DFT results

[vdW-DF2] SiCl₃ on unpassivated, bare Cu(111), adsorbed without dissociation, 1.14/nm²: shortest bond from adsorbate Si to surface Cu = 2.33 Å